Formula; Case; Theory; Remark; Infrared intensity (per cell, field normal to the surface) [km/mol]
hydroxylated α-cristobalite SiO₂(101) (single silanols, 4.9 OH/nm²); band of the Si-O stretch of O bonded to Ru and Si (one mode per cell) at the reacting site before the step O-Ru(C5H5)* + HCOOH → O-Ru(O2CH)* + CpH (earlier: RuCp2 binds at O-H and loses Cp as CpH), 1.6 nm² supercell; r2SCAN+rVV10; not checked against measurements; 310